## Al3Sc (Pm-3m), randomly located hydrogen interstitial defects (H_i), 12.0 per 100 host lattice sites, initially placed at the site picked by a machine-learned interatomic potential
PBEsol results
remark: the interstitials may not be on their most stable site
energy difference per interstitial, starting on the DFT-searched site instead of the original site: -0.02 eV